Computed values

PBE+D3 gives an ultrathin sheet of thallium gallium telluride (TlGaTe$_2$) (remark: doubtful) a VBM depth below vacuum of 5.28 eV.